Calculated properties

- ordered In0.25Ga0.25Al0.5N [Amm2, #38]: r2SCAN density 5.148 g/cc, average nearest-neighbour interatomic distance 1.928 Å, cell parameter a 3.220 Å, b 6.458 Å, lattice constant c 9.137 Å, avg. NN distance at the N site (4 neighbors) 1.979 Å
- ordered Nb0.5Ta0.5S1.5Se0.5 [P3m1, #156]: LDA volume 18.5 Å^3/atom